When a pair of substitutional rhodium (replacing copper) and interstitial nitrogen atoms in Cu in Fm-3m (supercell, N_sites = 108) is calculated with r²SCAN, the d(Rh–N) in the lowest-energy structure found is 1.93 angstrom.